Simulation summary

## α-cristobalite SiO2(101) with 4.9 single silanols per nm², reaction O-H* + LaCp3 → O-La(C5H5)2* + CpH (first ligand exchange), 1.63 nm² cell
r²SCAN+rVV10 results
highest occupied level of the slab (after the step, with any gaseous product gone, relative to vacuum): -5.58 eV
lowest unoccupied level of the slab (after the step, with any gaseous product gone, relative to vacuum): -1.65 eV
change in the cell's outward dipole (after the step, with any gaseous product gone, from the surface before the step): 0.81 e Å

## β-Si3N4(0001) surface with 6.0 NH2/nm² and 6.0 NH/nm², reaction N-H* + Si(OMe)4 → N-Si(OMe)3* + MeOH (first ligand exchange), 1.50 nm² surface cell
r²SCAN+rVV10 results
highest occupied level of the slab (before the step, relative to vacuum): -4.24 eV
lowest unoccupied level of the slab (before the step, relative to vacuum): -0.54 eV
change in the cell's outward dipole (at the transition state, from the surface before the step): -0.13 e Å